Simulation summary

At the r2SCAN level, Pd on Ga's site in CuAu-I ordered InGaAs2 in P-4m2 (In and Ga in alternate (001) planes (the real alloy is mostly random), charge +1) shows a mean Bader charge per atom for 2 As atoms lying 2.4 Å from the defect center of -0.50 e, a mean Bader charge per atom for 2 As atoms lying 2.5 Å from the defect center of -0.44 e, a mean Bader charge per atom for 4 In atoms lying 4.0 Å from the defect center of 0.69 e, a mean Bader charge per atom for 2 Ga atoms lying 4.2 Å from the defect center of 0.66 e, a mean Bader charge per atom for 4 In atoms lying 4.2 Å from the defect center of 0.70 e and a Bader atomic charge at a single Ga site (distance to defect centre: 4.3 Å) of 0.67 e. At the r²SCAN on r²SCAN+rVV10 geometries level, a surface As atom (bonded to 3 Ga, and to Zr of the adsorbate; 0.2 Å below the adsorbate-free surface's top heavy atom; one of 2 alike) beside intact adsorbed ZrCl4 on clean GaAs(110) (at a coverage of 0.74/nm²) shows a Q_Bader of As (ground state) of -0.79 e and a Bader charge on As in the core-hole state, including the charge of the hole of -0.81 e. At the r2SCAN level, an As-on-Si substitution complexed with a S-on-C substitution (As_Si–S_C) in 4H-SiC in P63mc (4H polytype, charge +1, on the Si site with 4 C at 1.89 to 1.90 Å and the C site with 4 Si at 1.88 to 1.90 Å, atom: As with 3 C at 1.92 Å, 3 Si at 2.51 to 2.52 Å and 1 S at 2.67 Å, part of the defect) shows a QTAIM atomic charge of As in the ground state of 0.66 e.